Compound & Space group & Method & Magnetic moment [μ_B/atom] \\
\hline
AgInCr$_{4}$Se$_{8}$ & F-43m & r2SCAN & 0.86 \\
Sr$_{8}$NiN & P-3m1 & r2SCAN & 0.01 \\